Calculated properties

Compound  Symmetry  System  Functional  Magnetization M [μB/atom]  measured
TiVMo2S8 (titanium vanadium molybdenum sulfide)  P-1, #2  -  r2SCAN+rVV10  0.1  -
intermetallic FeMo2  P-3m1, #164  (11-20) surface, 10.9 Å thick film  PW91  0.8  -
fcc Co  -  (110) surface, 4.9 Å thick film  DFT (PBEsol)  1.8  -
rutile VO2  P42/mnm, #136  (001) surface, 5.7 Å thick film  DFT (PBE)  0.3  -
intermetallic FeCoNi2  Pmmm, #47  (110) surface, 6.0 Å thick film  DFT (PBEsol)  1.5  -
RuCoNi  P21/m  -  DFT (PBEsol)  0.5  -
V2FeCoPd6Ni6  I-42m, #121  -  vdW-DF-cx  0.5  -
CrMnAs2 (chromium manganese arsenide)  Pmc21, #26  (010) surface, 6.1 Å thick film  DFT (PBEsol)  1.2  -
MnPtSb (manganese platinum antimonide)  -  (110)-oriented film, slab thickness of about 11 Å  r2SCAN+rVV10  1.4  -
YMoSe3 (yttrium molybdenum selenide)  P3m1, #156  2D sheet, 2L  DFT (LDA)  0.0  -
MnSiSb2  P3m1, #156  (11-20) surface, 6.0 Å thick film  DFT (PBEsol)  0.9  -
TiGaCl6 (titanium gallium chloride)  R3, #146  2D sheet, 1-layer slab  DFT (LDA)  0.1  -
TiCrBr2Cl4  -  2D sheet  DFT (PBEsol)  0.5  -
YMnAs2 (yttrium manganese arsenide)  P4/nmm, #129  (100) surface, 3.9 Å thick film  DFT (PBE)  0.5  -
intermetallic TiMn2Sn  Ama2, #40  (100) surface, 6.6 Å thick film  DFT (PBEsol)  0.8  -
HfVS4 (hafnium vanadium sulfide)  P2/m, #10  2D sheet, 2L  DFT (LDA)  0.1  -
Ni  -  -  rSCAN  0.7  saturation moment per atom 0.606 μB (extrapolated to 0 K)
B2 CoFe  -  (110) surface, 6.0 Å thick film  DFT (PBE)  2.3  -
corundum V2O3  R-3c, #167  -  DFT (PBEsol)  0.4  -
intermetallic PtNi2  Immm, #71  (100) surface, 6.7 Å thick film  DFT (PBE)  0.6  -
MgCoTi2O6 (magnesium cobalt titanium oxide)  R3, #146  -  DFT (LDA)  0.3  -
Mn3Co3S2O4  C2/m, #12  -  DFT (PBEsol)  0.9  -
bcc Fe  Im-3m  (110) surface, 4.0 Å film  PW91  2.6  -
intermetallic CoNi2Cu  Pmm2, #25  (110) surface, 4.0 Å thick film  WC  0.8  -
TiVO4  Cmmm  (010) surface, 9.9 Å film  DFT (PBEsol)  0.2  -
Mn2VSbTe5  P3m1, #156  -  PBE+D3(BJ)  1.3  -
CrPtTe2  P-3m1  -  WC  0.8  -
CrSb (chromium antimonide)  -  (10-10)-oriented film, ≈10 Å thick, Sb → Ge substitution at the outermost Sb sites  DFT (PBE)  1.4  -
V2ClF2Br3  -  2D sheet  WC  0.5  -
CrTiZrN3 (chromium titanium zirconium nitride)  Imm2, #44  (010) surface, 6.6 Å thick film  DFT (PBE)  0.4  -
CeSn3  -  (111) film, about 8 Å thick, with La for the outermost Ce  DFT (LDA)  0.1  -
PrH3O3  P63/m, #176  -  DFT (PBE)  0.3  -